Within DFT-r2SCAN, Pt3Ni5Ge2Si2 in P3m1 is found to have a V/N of 13.2 Å³/atom.
YGa2AlN4 in P-42m was studied in PET-OMat-S (machine-learned potential), where its softest optical mode frequency at q = 0 (negative if unstable) equals 163.7 cm⁻¹.